Computed values

| compound | symmetry | case | method | result |
|---|---|---|---|---|
| GePBr | P63mc | at 1 GPa | r2SCAN+D3(BJ) | atomic volume 22.5 Å^3/atom |
| NiHfGe | P2$_{1}$/m, no. 11 | - | PET-OMat-S (machine-learned potential) | B$_{0}$ 156 GPa |
| ordered InSe$_{0.5}$S$_{0.5}$ | P2$_{1}$/m, no. 11 | - | r2SCAN+D3(BJ) | density ρ 5.020 g/cm^3; nearest-neighbor distance averaged over all atoms 2.558 Å; lattice constant a 6.842 Å; length of lattice vector b 3.952 Å; c-axis lattice parameter 8.657 Å; β (conventional cell) 105.7 degrees |
| Sn2SSeTe2 | P3m1 | - | rev-vdW-DF2 | calculated band gap E$_{g}$ 0.00 eV |
| RbBaAs | P-62m | - | HSE06 | CBM effective mass 0.19 m_e |
| Al$_{2}$La$_{4}$O | I4/mmm, no. 139 | shear strain of +3.6% between the [110] and [001] directions | r2SCAN+D4+SOC | calculated band gap E$_{g}$ 0.00 eV |
| C$_{5}$H$_{5}$BO$_{4}$ | P2$_{1}$/c, no. 14 | +1.2% biaxial strain parallel to (001) | r2SCAN+D3(BJ) | directional harmonic mean hole mass ⟨1/m$_{h}$*⟩⁻¹ 2.469 m_e |
| MnAg$_{2}$MgO$_{4}$ | P2/m, no. 10 | - | PBEsol | B$_{0}$ 145 GPa |
| InAl$_{3}$Sc$_{2}$N$_{6}$ | P1, no. 1 | fixed Ga$_{2}$Al$_{3}$InN$_{6}$ cell | HSE06 | strong-absorption onset (α = 10 μm⁻¹) 4.821 eV; reflectance (589 nm) 16.87 %; index of refraction at 589 nm 2.394; imaginary refractive index (589 nm) 0.000; index of refraction at 193 nm 3.072; imaginary refractive index (193 nm) 1.576 |
| Sn3TaTeSe7 | Pm | - | rVV10 | atomic volume 27.6 Å^3/atom |
| C5H4O3 | P21/c | at 8 GPa | DD-PBE0 | calculated band gap E$_{g}$ 5.40 eV |
| AlKTe$_{2}$ | P4$_{2}$/m, no. 84 | -3% biaxial strain parallel to (001) | SOGGA | calculated band gap E$_{g}$ 1.67 eV |